Q: What does r2SCAN+rVV10 give for C14H14ClNO2S (P-1)?
A: The principal EFG component V_zz at the N site is -9.66 ×10²¹ V/m², the EFG asymmetry parameter η at the N site is 0.33, the magnitude of C_Q(N) is 4.77 MHz, the frequency of the uppermost N NQR line is 3.97 MHz, the principal EFG component V_zz at the S site is 3.57 ×10²¹ V/m² and the EFG asymmetry parameter η at the S site is 0.26.

Task: estimate the r2SCAN result for Au2 Ca1 Sr1 Zn2 (P-3m1).
Answer: avg. Bader vol. (Sr) 20.2 Å3, avg. Bader vol. (Ca) 13.7 Å3, avg. Bader vol. (Au) 32.9 Å3 and avg. Bader vol. (Zn) 20.4 Å3